{"formula": "monoclinic gallium aluminum phosphide (GaAl₄P₅)", "sg": "Cm, no. 8", "case": "neutral vacant aluminum site (site 3 of 4), 30-atom cell", "xc": "DFT (LDA)", "remark": "doubtful: the moment doesn't fit the electron count, so bands are partly filled on this k-mesh", "calculated widest gap near the Fermi level [eV]": 1.266, "calculated gap between filled and empty levels [eV]": 0.000}
{"formula": "hexagonal molybdenum niobium telluride (MoNbTe₄)", "sg": "P6̄m2, no. 187", "case": "aluminum at the molybdenum position, 1 in 4", "xc": "rev-vdW-DF2", "lattice constant a [Å]": 3.656, "lattice constant c [Å]": 13.66, "mean distance from the doped site to its 6 nearest neighbours [Å]": 2.803, "change in volume per atom [%]": 1.815}
{"formula": "La4HfZr3O14", "sg": "R-3m", "case": "F substituting for O (next to 2 Zr), 1 in 28", "xc": "HSEsol", "calculated widest gap near the Fermi level [eV]": 3.490, "calculated gap between filled and empty levels [eV]": 1.512, "net spin moment of the cell [μB]": 1, "largest spin moment on one atom [μB]": 0.084}
{"formula": "cubic zinc oxide (ZnO)", "sg": "F4̄3m, no. 216", "case": "(1 1 0) slab, 11.5 Å film", "xc": "Tersoff (force field)", "surface energy [J/m2]": 0.65}
{"formula": "zinc selenide (ZnSe)", "case": "(1 1 0) slab, 8.0 Å film", "xc": "TPSS", "ionization energy [eV]": 5.73, "lab value": "ionisation energy = 6.82 eV ((110) face, photothreshold)"}
{"formula": "HfVSe4", "sg": "P2/m", "xc": "PBE+D3(BJ)", "net magnetic moment [μB/atom]": 0.19}
{"formula": "tetragonal scandium gallium aluminum nitride (ScGaAl₂N₄)", "sg": "P4̄2m, no. 111", "xc": "r²SCAN+rVV10", "calculated band gap [eV]": 3.49}
{"formula": "CrSiTe3", "sg": "R-3", "case": "Sb substituting for Si, 1 in 6", "xc": "rev-vdW-DF2", "lattice constant a [Å]": 6.851, "lattice constant c [Å]": 20.42, "mean distance from the doped site to its 4 nearest neighbours [Å]": 2.859, "change in volume per atom [%]": 1.169}
{"formula": "orthorhombic ZrTiGe₂Si₂", "sg": "F222, no. 22", "xc": "PET-MAD-S 1.6 (machine-learned potential)", "volume [Å³/atom]": 16.3}
{"formula": "MgTe", "sg": "F-43m", "case": "(110) surface, 6.9 Å film", "xc": "rSCAN", "remark": "doubtful: it includes the strain energy of another functional's geometry", "surface energy [J/m2]": 0.39}
{"formula": "β-Ga₂O₃ (1 0 0)", "case": "17.9 Å film", "xc": "DFT-PBE", "ionization energy [eV]": 7.00}
{"formula": "w-BN", "sg": "P63mc", "case": "neutral Li interstitial, under +1.5% of biaxial strain in the (0001) plane, 36-atom cell", "xc": "DFT-PBEsol", "largest shift of a host atom [Å]": 0.114}
{"formula": "alpha-quartz SiO₂ (101̄0)", "case": "7.1 Å film", "xc": "DFT-PBEsol", "remark": "doubtful: the cell's symmetry or starting geometry may have kept it from a lower structure", "calculated band gap [eV]": 2.11, "lab value": "bulk SiO2 (hexagonal, P3121): band gap = 8.9 eV (direct)"}
{"formula": "monoclinic tin germanide (SnGe₅)", "sg": "C2/m, no. 12", "case": "(0 0 1) slab, 10.7 Å film, hydrogen-capped", "xc": "DFT (LDA)", "remark": "doubtful: it includes the strain energy of another functional's geometry", "surface energy relative to the bulk and H2 molecules [J/m²]": 0.440}
{"formula": "corundum-type In₂O₃ (0001)", "case": "7.4 Å film", "xc": "CHGNet 0.3.0 (machine-learned potential)", "surface energy [J/m2]": 0.75}
{"formula": "cubic Ca₃CTe", "sg": "Pm3̄m, no. 221", "xc": "revPBE+D3(BJ)", "remark": "doubtful", "shear modulus (Hill average) [GPa]": 45.75, "Young's modulus (Hill average) [GPa]": 105.9, "elastic constant C11 [GPa]": 123.3, "elastic constant C12 [GPa]": 15.74, "elastic constant C44 [GPa]": 41.06, "Poisson's ratio (Hill average)": 0.158}